With rev-vdW-DF2, we obtain for the reaction Ir(C2H4)2(acac)* → Ir(C2H4)(acac)* + C2H4* on Ir(211) precovered with 2.2 B per nm² (1.82 nm² cell, acac: acetylacetonate) (remark: DFT didn't follow the whole path) an Ir–C distance in the transition state, breaking bond of 2.11 Å, a magnitude of the TS imaginary frequency with the slab atoms held fixed of 288 cm⁻¹, a net charge on the adsorbate at the saddle point (Bader partitioning) of -0.09 e and a ΔE_ZPE‡ for the forward reaction of -0.02 eV.